Br5KSn2(001) surface (I4/mcm, no. 140), half a plane of Sn2Br termination above 2 Br, from the bulk band edges; HSE06; ionization potential 6.34 eV
sillenite-type Bi12O20V, paired Bi-on-V and V-on-Bi antisites, charge: 0; r2SCAN+U; formation energy of a close antisite pair 0.39 eV
GeMg2O4 (Imma, no. 74), V_O center, site multiplicity 8, Wyckoff letter i, coordinates 0.22, 0.25, 0.0; r2SCAN with HSE06 band edges; E(2+/1+) - E_VBM 3.08 eV; E_CBM - E(2+/1+) 1.85 eV; E(1+/0) - E_VBM 3.18 eV; E_CBM - E(1+/0) 1.75 eV
InO8V3 (P1, no. 1); r2SCAN+U; V–O nearest-neighbor distance 1.65 angstrom; In–O nearest-neighbor distance 2.05 angstrom
2H-MoS2, Cl_S–O_S center; r2SCAN; complex binding energy (Cl_S[1+] + O_S[0] ⇌ (Cl_S-O_S)[1+], isolated defects minus complex) 0.10 eV; complex binding energy (Cl_S[0] + O_S[0] ⇌ (Cl_S-O_S)[0], isolated defects minus complex) 0.16 eV
Ba3GeO(101) surface (I4/mcm, no. 140), half a plane of BaGe termination above Ba; r2SCAN+rVV10; surface energy σ 0.70 J m⁻²
LaS6Sn3(100) surface (P21/m, no. 11), Sn termination above S; r2SCAN+rVV10; electron work function 5.17 eV
L12 NiPt3(110) surface, NiPt termination above 2 Pt; r2SCAN; electron work function 4.85 eV
CN4Si2 (Aea2, no. 41), Ge_C center, reservoirs: phases into which the host would decompose; r2SCAN with HSE06 band edges (remark: further charges may be stable); formation energy at the VBM for charge state +1 2.93 eV; formation energy at the VBM for charge state 0 3.74 eV; formation energy at the VBM for charge state -1 6.53 eV; formation energy at the VBM for charge state -2 10.64 eV
Ca3AlP3 (Pnma), Ca vacancy, site 4c at 0.35 0.25 0.0; r2SCAN with HSE06 band edges; E(1-/2-) - E_VBM 0.50 eV; E_CBM - E(1-/2-) 1.06 eV
Ca3Al2Si3O12 (Ia-3d), Al vacancy; r2SCAN with HSE06 band edges (remark: further charges may be stable); N_unpaired (q = -2) 1; N_unpaired (q = -3) 0.00
Bi4Rh7S4(110) surface (C2/m, no. 12), 2 Rh termination above Rh and, on the other side, Rh termination above 2 S; r2SCAN; averaged surface energy E_surf 0.96 J m⁻²; average of the principal surface stresses (mean of both faces, tension positive) 0.7 N/m
C14H30CoN2O16(100) surface (P-1, no. 2), O termination above O and CH4O; r2SCAN+U+rVV10; site-projected magnetic moment of the outermost Co atoms 2.64 Bohr magnetons
RhYZn (Cmcm, no. 63), Rh hopping between interstitial positions, path: the easiest; r2SCAN on a learned potential's paths; Em 0.77 eV
Ba2Se4Ti(010) surface (P21/m, no. 11), Se termination above Ba2TiSe2; r2SCAN+rVV10; surface energy σ 0.42 J m⁻²
C2CuN3(110) surface (Cmcm, no. 63), N termination above 2 C, from the bulk band edges; HSE06; electron affinity χ 3.16 eV
BaO5Sr4(101) surface (C2/m, no. 12), BaO5Sr4 termination above BaO5Sr4; r2SCAN; surface energy σ 0.56 J m⁻²
hexagonal Li3P (P63/mmc), C on P's site; r2SCAN with HSE06 band edges; zero-phonon line for hole capture in charge state -1 0.99 eV; relaxation energy for hole capture in charge state -1 0.31 eV; ⟨ħω⟩ (h⁺ capture, initial q = -1) 47 meV; HR factor S, lower limit (h⁺ capture, charge state -1) 6.6; classical nonradiative hole-trapping barrier (defect charge -1 before capture) 0.37 eV; emission peak energy for radiative hole capture in charge state -1 0.68 eV
HfO4Zr (P21, no. 4), Al_Zr center, optimal growth conditions for forming the defect; r2SCAN with HSE06 band edges (remark: further charges may be stable); formation energy (EF = Eg/2) 0.93 eV
MnP-type ZrTe (Pnma), (101) surface, ending in Te over Te and 2 Zr; r2SCAN; half the trace of the surface stress tensor (tensile positive) 1.9 N/m
Cu2GeHgS3Se (Cm, no. 8), Al_Ge center; HSE06; E(0/1-) - E_VBM 0.04 eV; E_CBM - E(0/1-) 0.90 eV
IrSiS (P21/c), Si vacancy; r2SCAN with HSE06 band edges (remark: further charges may be stable); E(1-/2-) - E_VBM 1.24 eV; E_CBM - E(1-/2-) 0.58 eV
LaMg9Sr2(10-11) surface (R-3m, no. 166), half a plane of La termination above Mg; r2SCAN; half the trace of the surface stress tensor (tensile positive) 0.4 N/m
Ni3Sn4 (C2/m, no. 12), dilute limit of Si doping; r2SCAN (remark: it replaces Sn); dissolution energy at saturation 0.92 eV; solute-induced volume change -8.3 Å³ per solute atom
Ag3NbS2Se2 (Cmm2, no. 35), S_Se center, optimal growth conditions for forming the defect; r2SCAN+rVV10 with HSE06 band edges; formation energy at the VBM for charge state 0 0.04 eV
Ir2LaTi2(001) surface (I4/mmm, no. 139), La termination above Ir and, on the other side, Ir termination above 2 Ti; r2SCAN; averaged surface energy E_surf 1.52 J m⁻²; average of the principal surface stresses (mean of both faces, tension positive) 1.1 N/m
YVO4 (I41/amd), F on O's site; r2SCAN with HSE06 band edges (remark: further charges may be stable); zero-phonon line for hole capture in charge state 0 3.46 eV; relaxation energy for hole capture in charge state 0 1.08 eV; ⟨ħω⟩ (h⁺ capture, initial q = 0) 83 meV; HR factor S, lower limit (h⁺ capture, charge state 0) 13.1; classical nonradiative hole-trapping barrier (defect charge 0 before capture) 1.30 eV; emission peak energy for radiative hole capture in charge state 0 2.37 eV
Cu2SiTe3 (Cc, no. 9); r2SCAN+rVV10; formation energy from the elements -0.09 eV atom⁻¹
Ag2InLa(111) surface (Fm-3m, no. 225), half a plane of Ag termination above La; r2SCAN; electron work function 2.91 eV
Cd3HgTe4(102) surface (I-42m, no. 121), Cd3HgTe4 termination above Cd3HgTe4; r2SCAN+rVV10; half the trace of the surface stress tensor (tensile positive) 0.3 N/m
sinhalite (AlBMgO4), (121) face, O (out of Mg2BO3) termination above half a plane of O, 3 O, Mg2BO2 (out of Mg2BO3) and Al4B2O2; r2SCAN; outward relaxation of surface O atoms relative to the slab center -2.19 angstrom
chalcopyrite AgGaS2 (I-42d, no. 122), N_S center; HSE06; 0–0 transition energy for electron capture starting from charge state 0 1.66 eV; reorganization energy for electron capture by the q = 0 defect 0.31 eV; average phonon energy ⟨ħω⟩ for electron trapping at a defect of charge 0 37 meV; Huang–Rhys factor S (lower bound, electron capture, q = 0) 8.3; classical nonradiative multiphonon (NMP) barrier for electron capture in charge state 0 1.49 eV; photoluminescence peak energy for radiative recombination of a conduction-band electron with the defect in charge state 0 1.36 eV